DFT results

| Compound | Space group | Method | Result |
|---|---|---|---|
| tetragonal Nb₃Pd₂Cu | P4/mmm | r2SCAN | absorption of a small sphere in water (400 to 700 nm) 15 μm²/μm³; absorption of a small sphere in water (700 to 1350 nm) 3.4 μm²/μm³ |
| tetragonal TaNb₄W₄ | I4/mmm | r2SCAN | quadrupole coupling size (Nb) 8.60 MHz; highest NQR line (Nb) 1.43 MHz; field gradient Vzz (W) 6.61 ×10²¹ V/m²; field gradient's asymmetry (W) 0.70 |
| tetragonal Sc₃Mg₂Cu | P4/mmm | r2SCAN | reflectance (450 nm) 49 %; reflectance (550 nm) 55 %; reflectance (633 nm) 58 %; reflectance (650 nm) 58 % |
| Ca2Rh3Al9 | C2/c | r2SCAN | mean Bader basin volume (Ca) 13.1 Å³; mean Bader basin volume (Rh) 35.0 Å³; mean Bader basin volume (Al) 11.7 Å³ |